{"compound": "silicon carbide", "space_group": "F-43m, #216", "system": "Si on C's site at the Si core of the 90° Shockley partial, Burgers vector 1/6⟨112⟩, line along ⟨110⟩, glide plane (111), core structure: glide set, with the double-period reconstruction, one defect per 12.3 Å of line", "method": "HSE06 on r²SCAN geometries", "remark": "the same calculation in r2SCAN missed its lab check in Si", "binding energy to the dislocation in charge state 0 (positive = attractive) [eV]": 2.34}
{"compound": "gallium antimonide", "space_group": "F-43m, #216", "system": "Sb-site S at the 90° Ga-core Shockley partial, Burgers vector 1/6⟨112⟩, line along ⟨110⟩, glide plane (111), core structure: glide set, with the double-period reconstruction, one defect per 17.3 Å of line", "method": "r2SCAN meta-GGA", "remark": "this method missed its lab check in Si; includes the potential of a charged line, which depends on the cell", "binding energy to the dislocation in charge state +1 (positive = attractive) [eV]": 0.66}
{"compound": "aluminum arsenide", "space_group": "F-43m, #216", "system": "boron on the aluminum sublattice at the Al-core 90° Shockley partial dislocation, Burgers vector 1/6⟨112⟩, line along ⟨110⟩, glide plane (111), core structure: glide set, with the double-period reconstruction, one defect per 16.1 Å of line", "method": "r2SCAN meta-GGA", "remark": "this method missed its lab check in Si", "binding energy to the dislocation in charge state 0 (positive = attractive) [eV]": 0.64}
{"compound": "BAs", "space_group": "F-43m", "system": "Cd on B's site at the B core of the 90° Shockley partial, Burgers vector 1/6⟨112⟩, line along ⟨110⟩, glide plane (111), core structure: glide set, with the double-period reconstruction, one defect per 13.5 Å of line", "method": "r2SCAN meta-GGA", "remark": "this method missed its lab check in Si", "segregation energy to the dislocation with EF at VBM + 0.11 eV, sign chosen so that positive means attraction [eV]": 2.00, "segregation energy to the dislocation with EF at VBM + 0.54 eV, sign chosen so that positive means attraction [eV]": 1.40}
{"compound": "indium phosphide", "space_group": "F-43m, #216", "system": "In-site Ni at the 90° P-core Shockley partial, Burgers vector 1/6⟨112⟩, line along ⟨110⟩, glide plane (111), core structure: glide set, with the double-period reconstruction, one defect per 16.7 Å of line", "method": "dielectric-dependent r²SCAN hybrid on r²SCAN geometries", "remark": "the same calculation in r2SCAN missed its lab check in Si; includes the potential of a charged line, which depends on the cell", "binding energy to the dislocation in charge state -1 (positive = attractive) [eV]": 0.71}
{"compound": "AlN", "space_group": "P63mc", "system": "interstitial Be at the threading edge (a-type) dislocation, Burgers vector 1/3⟨11-20⟩, line along [0001], glide plane (1-100), core structure: 4 ring, one defect per 10.0 Å of line", "method": "dielectric-dependent r²SCAN hybrid on r²SCAN geometries", "remark": "the same calculation in r2SCAN missed its lab check in Si; the clean core has a lower form, which was corrected for", "dislocation binding energy with the Fermi level at the middle of the band gap, positive if attractive, defect charge +2 in the bulk and 0 at the dislocation core [eV]": 4.26}
{"compound": "ZnTe", "space_group": "F-43m", "system": "interstitial Na at the perfect screw dislocation, Burgers vector 1/2⟨110⟩, line along ⟨110⟩, lowest core structure found, one defect per 17.3 Å of line", "method": "r2SCAN meta-GGA", "remark": "this method missed its lab check in Si; the core shifts or is rebuilt, so it depends on the defects' spacing", "binding energy to the dislocation in charge state +1 (positive = attractive) [eV]": 0.61}
{"compound": "Ag", "space_group": "Fm-3m", "system": "Sc on Ag's site at the 1/2⟨110⟩ edge dislocation, Burgers vector 1/2⟨110⟩, line along ⟨112⟩, glide plane (111), one defect per 9.9 Å of line", "method": "RPBE on PBEsol geometries", "remark": "the same calculation in r2SCAN missed its lab check", "defect–dislocation interaction energy, with attraction counted as positive [eV]": 0.06}
{"compound": "niobium", "space_group": "Im-3m, #229", "system": "Au_Nb at the 1/2⟨111⟩ edge dislocation, Burgers vector 1/2⟨111⟩, line along ⟨112⟩, glide plane (110), one defect per 8.0 Å of line", "method": "DFT (PBEsol)", "remark": "the same calculation in r2SCAN missed its lab check in other metals; only the best place tried, as it's hardly bound or is repelled", "defect–dislocation interaction energy, with attraction counted as positive [eV]": 0.00}
{"compound": "Ge", "space_group": "Fd-3m", "system": "In on Ge's site at the Lomer edge dislocation, Burgers vector 1/2⟨110⟩, line along ⟨110⟩, glide plane (001), core structure: 5/7 ring, one defect per 16.1 Å of line", "method": "r2SCAN meta-GGA", "remark": "this method missed its lab check in Si; the clean dislocation would itself be charged; the crystal between the cell's cores is strongly sheared", "binding energy to the dislocation in charge state -1 (positive = attractive) [eV]": 1.16}
{"compound": "gallium arsenide", "space_group": "F-43m, #216", "system": "Sn_Ga at the Ga core of the Frank partial bounding an intrinsic stacking fault, Burgers vector 1/3⟨111⟩, line along ⟨110⟩, fault plane (111), lowest core structure found, one defect per 16.0 Å of line", "method": "HSE06 on r²SCAN geometries", "remark": "the same calculation in r2SCAN missed its lab check in Si; includes the potential of a charged line, which depends on the cell", "binding energy to the dislocation in charge state +1 (positive = attractive) [eV]": 0.43}
{"compound": "silicon", "space_group": "Fd-3m, #227", "system": "Cr substituting for Si at an undissociated 60° dislocation, Burgers vector 1/2⟨110⟩, line along ⟨110⟩, glide plane (111), core structure: glide set, with a 5/7 ring and its core atoms paired along the line, one defect per 15.4 Å of line", "method": "r2SCAN meta-GGA", "remark": "this method missed its lab check; the clean dislocation would itself be charged", "binding energy to the dislocation in charge state 0 (positive = attractive) [eV]": 1.13}
{"compound": "carbon", "space_group": "Fd-3m, #227", "system": "substitutional Ge on the C site at the interstitial-type Frank partial dislocation, Burgers vector 1/3⟨111⟩, line along ⟨110⟩, fault plane (111), core structure: 5/7 ring, with every atom fourfold, one defect per 10.1 Å of line", "method": "HSE06 on r²SCAN geometries", "remark": "the same calculation in r2SCAN missed its lab check in Si", "segregation energy to the dislocation with EF at VBM + 0.15 eV, sign chosen so that positive means attraction [eV]": 4.02, "segregation energy to the dislocation with EF at VBM + 4.24 eV, sign chosen so that positive means attraction [eV]": 4.54}
{"compound": "tantalum", "space_group": "Im-3m, #229", "system": "Re_Ta at the 1/2⟨111⟩ screw dislocation, Burgers vector 1/2⟨111⟩, line along ⟨111⟩, one defect per 8.5 Å of line", "method": "DFT (PBEsol)", "remark": "the same calculation in r2SCAN missed its lab check; only the best place tried, as it's hardly bound or is repelled", "defect–dislocation interaction energy, with attraction counted as positive [eV]": -0.04}
{"compound": "gallium phosphide", "space_group": "F-43m, #216", "system": "interstitial Li at the core of the pure-edge Lomer dislocation with P core atoms, Burgers vector 1/2⟨110⟩, line along ⟨110⟩, glide plane (001), core structure: 5/7 ring, one defect per 15.4 Å of line", "method": "HSE06 on r²SCAN geometries", "remark": "the same calculation in r2SCAN missed its lab check in Si; may be much too strong, as the cell's other dislocations add to the shear; the core shifts or is rebuilt, so it depends on the defects' spacing; includes the potential of a charged line, which depends on the cell; the crystal between the cell's cores is strongly sheared", "binding energy to the dislocation in charge state +1 (positive = attractive) [eV]": -0.08}
{"compound": "gold", "space_group": "Fm-3m, #225", "system": "substitutional Ti on the Au site at the 1/2⟨110⟩ 60° dislocation, Burgers vector 1/2⟨110⟩, line along ⟨110⟩, glide plane (111), one defect per 8.7 Å of line", "method": "r²SCAN on PBEsol geometries", "remark": "this method missed its lab check in other metals; only the best place tried, as it's hardly bound or is repelled", "defect–dislocation interaction energy, with attraction counted as positive [eV]": -0.06}
{"compound": "tungsten", "space_group": "Im-3m, #229", "system": "Sc_W at the 71° mixed 1/2⟨111⟩ dislocation, Burgers vector 1/2⟨111⟩, line along ⟨111⟩, glide plane (110), one defect per 8.2 Å of line", "method": "r²SCAN on PBEsol geometries", "remark": "this method missed its lab check", "defect–dislocation interaction energy, with attraction counted as positive [eV]": 0.83}
{"compound": "zinc sulphide", "space_group": "F-43m, #216", "system": "O_S at the perfect screw dislocation, Burgers vector 1/2⟨110⟩, line along ⟨110⟩, core structure: shuffle set, in the middle of a six-membered ring, one defect per 15.2 Å of line", "method": "r2SCAN meta-GGA", "remark": "this method missed its lab check in Si; the core shifts or is rebuilt, so it depends on the defects' spacing", "segregation energy to the dislocation with EF at VBM + 0.12 eV, sign chosen so that positive means attraction [eV]": 0.54, "segregation energy to the dislocation with EF at VBM + 2.52 eV, sign chosen so that positive means attraction [eV]": 0.77}
{"compound": "iridium", "space_group": "Fm-3m, #225", "system": "Sb_Ir at the 1/2⟨110⟩ edge dislocation, Burgers vector 1/2⟨110⟩, line along ⟨112⟩, glide plane (111), one defect per 9.4 Å of line", "method": "DFT (PBEsol)", "remark": "the same calculation in r2SCAN missed its lab check in other metals", "defect–dislocation interaction energy, with attraction counted as positive [eV]": 1.74}